Crystal, Space group, Functional, Average Ce-site bond length (3 nearest neighbors) [angstrom]
CeMnOTe2, C2/m, DFT (PBEsol), 2.325